Simulation summary

compound; space group; functional; remark; energy of mixing from CaY3In8 and CaLa3In8 in the R3m structure [meV/atom]
CaIn₈LaY₂; R3m; mBEEF; doubtful: it includes the strain energy of another functional's geometry; 8.835